Within ωB97X-D3(BJ), the TS for gas-phase activation of HCl by Ru(CH2CHCHCH2)(CO)2 via oxidative addition to form RuH(CH2CHCHCH2)Cl(CO)2 (singlet-state reaction) is found to have a magnitude of the imaginary frequency of 723 cm-1 and a total Hirshfeld charge on the first reactant's atoms of 0.18 e.

Within optB88-vdW//rev-vdW-DF2, C2 adsorbed on Hf/N-terminated HfN(100) (remark: the same calculation in rev-vdW-DF2 missed its lab check; the program warned about an electronic state) is found to have a formation energy (against CH4(g) and H2(g)) of 3.64 eV.

Within r²SCAN+rVV10//rev-vdW-DF2, the reaction SiHOC(CH3)(CHC(CH3)(O))* → acac* + SiH* on Ni/Si-terminated NiSi(010) (axes b < a < c) (acac: acetylacetonate) (remark: the same calculation in rev-vdW-DF2 missed its lab check) is found to have an activation barrier from the adsorbed reactant of 0.07 eV.

The oxygen interstitial in CoSi2 [Fm-3m] was studied in RPBE (remark: not checked against measurements), where its formation energy relative to that of O's most stable site (extreme Co-rich limit, where a native defect costs no energy) equals 0.00 eV, its formation energy relative to that of O's most stable site (extreme Si-rich limit, where a native defect costs no energy) equals 0.73 eV and its formation energy relative to that of O's most stable site (chemical potentials midway between their two extremes) equals 0.28 eV.